Calculated properties

crystal	case	theory	remark	A(¹¹⁹Sn) principal value (smallest in magnitude) [MHz]	intermediate-magnitude principal component of the tin-119 hyperfine interaction [MHz]	tin-119 hyperfine tensor eigenvalue with the largest absolute value [MHz]
tetragonal rutile SnO$_2$	(In$_\text{Sn}$ + Nb$_\text{Sn}$) complex, charge +1, spin 1/2, about Cs symmetry, nucleus: Sn with 6 O at 2.05 to 2.11 Å, 4.9 Å from the atom with the most spin, mean of 2 alike	HSE06	the isotropic part lacks core polarization	11.6	13.5	13.5